Calculated properties

| Crystal | Space group | Method | Directional harmonic mean hole mass ⟨1/mh*⟩⁻¹ [m0] | Voigt–Reuss–Hill shear modulus [GPa] | Hill Young's modulus EH [GPa] | ν (Hill average) | Isotropic aggregate VP [km s⁻¹] |
|---|---|---|---|---|---|---|---|
| Zn₂Cd₂S₃Se | Cmm2 | PBEsol | 0.283 | 23.27 | 62.48 | 0.343 | 4.465 |